Task: estimate the revPBE+D3(BJ) result for the (100) surface of MgAg3 (I4/mmm) (10.2 Å film).
Answer: density of states within about 0.2 eV of the Fermi level 0.379 states/eV per atom

Task: estimate the LDA result for Al2InGaTe3Se (Immm).
Answer: density of states within about 0.2 eV of the Fermi level 0.397 states/eV per atom

Q: What does PBE give for a (11-20)-oriented Pt1 Se1 Te1 surface (No. 156) (5.9-Å-thick slab) (remark: doubtful)?
A: The density of states within about 0.2 eV of the Fermi level is 0.409 states/eV per atom.

Task: estimate the PBE+D3(BJ) result for the (100) face of Li<sub>9</sub>Al<sub>4</sub> intermetallic (No. 2) (13.0-Å-thick slab).
Answer: density of states within about 0.2 eV of the Fermi level 0.409 states/eV per atom

Q: What does PBEsol give for the (001) surface of Ag (Fm-3m) (8.0 Å film)?
A: The density of states within about 0.2 eV of the Fermi level is 0.263 states/eV per atom.

Q: What does PBEsol give for a slab cut parallel to the (10-10) plane of TaW<sub>2</sub> intermetallic (parent-cubic {211} orientation, thickness of about 8 Å, with replacement of the outermost tungsten by molybdenum)?
A: The density of states within about 0.2 eV of the Fermi level is 0.934 states/eV per atom.

Task: estimate the PBEsol result for a sheet of CrSeTe (P3m1) (3 layers).
Answer: density of states within about 0.2 eV of the Fermi level 0.532 states/eV per atom, spin polarisation near the Fermi level 63.51 % and largest spin moment on one atom 2.463 μB

Task: estimate the LDA result for a slab cut parallel to the (0001) plane of CoCu<sub>2</sub> intermetallic (parent-cubic {111} orientation, thickness of about 13 Å, with replacement of the outermost copper by magnesium).
Answer: density of states within about 0.2 eV of the Fermi level 0.852 states/eV per atom, spin polarisation near the Fermi level -41.45 % and largest spin moment on one atom 1.303 μB

Task: estimate the PBE result for the (100) surface of CoMoGe2 (P21) (14.5 Å film).
Answer: density of states within about 0.2 eV of the Fermi level 0.524 states/eV per atom

Q: What does LDA give for a (111) film of HfIr3 (about 9 Å thick, with Zr for the outermost Hf)?
A: The density of states within about 0.2 eV of the Fermi level is 1.095 states/eV per atom.

Q: What does PBEsol give for the (110) surface of Ni3In2Bi2 (C2/m) (7.9 Å film)?
A: The density of states within about 0.2 eV of the Fermi level is 0.607 states/eV per atom.

Q: What does PBEsol give for a (010)-oriented Ge1 Sc1 Si1 V1 surface (No. 26) (10.1-Å-thick slab)?
A: The density of states within about 0.2 eV of the Fermi level is 1.045 states/eV per atom.

Task: estimate the PBE+D3(BJ) result for rock-salt AlAs (No. 225).
Answer: density of states within about 0.2 eV of the Fermi level 0.423 states/eV per atom and mean Fermi velocity 7.436 10⁵ m/s

Q: What does r2SCAN give for a (001)-oriented B31 MnP surface (8.8-Å-thick slab)?
A: The density of states within about 0.2 eV of the Fermi level is 0.594 states/eV per atom, the spin polarisation near the Fermi level is -21.13 % and the largest spin moment on one atom is 3.099 μB.

Task: estimate the PBE result for titanium vanadium germanide (TiVGe<sub>2</sub>) (No. 44).
Answer: density of states within about 0.2 eV of the Fermi level 0.679 states/eV per atom and mean Fermi velocity 3.590 10⁵ m/s

Q: What does PBE give for a (010)-oriented h-TiAl<sub>2</sub> surface (6.1-Å-thick slab)?
A: The density of states within about 0.2 eV of the Fermi level is 0.444 states/eV per atom.

Task: estimate the r2SCAN result for barium zirconium telluride (BaZrTe<sub>6</sub>) (No. 38).
Answer: density of states within about 0.2 eV of the Fermi level 0.350 states/eV per atom

Q: What does vdW-DF give for Sc2CuGeN4 (P-6m2)?
A: The density of states within about 0.2 eV of the Fermi level is 0.413 states/eV per atom.

Q: What does LDA give for a (11-20)-oriented β-Nb<sub>2</sub>N surface (10.5-Å-thick slab)?
A: The density of states within about 0.2 eV of the Fermi level is 0.626 states/eV per atom.

Q: What does PBEsol give for scandium niobium indium carbide (ScNbInC) (No. 186)?
A: The density of states within about 0.2 eV of the Fermi level is 0.352 states/eV per atom.

Task: estimate the r2SCAN result for Li<sub>3</sub>In intermetallic (No. 139).
Answer: density of states within about 0.2 eV of the Fermi level 0.361 states/eV per atom and mean Fermi velocity 8.322 10⁵ m/s

Q: What does PBEsol give for the (111) face of FeIr<sub>3</sub> intermetallic (No. 221) (4.3-Å-thick slab) (remark: doubtful)?
A: The density of states within about 0.2 eV of the Fermi level is 1.970 states/eV per atom.

Task: estimate the PBEsol result for a slab cut parallel to the (10-10) plane of SnCu intermetallic (thickness ≈ 7 Å, Al substituted for the outermost Sn) (remark: doubtful).
Answer: density of states within about 0.2 eV of the Fermi level 0.432 states/eV per atom

Q: What does PBE+D3(BJ) give for Na<sub>6</sub>ZnSn<sub>2</sub> intermetallic (No. 12)?
A: The density of states within about 0.2 eV of the Fermi level is 0.106 states/eV per atom.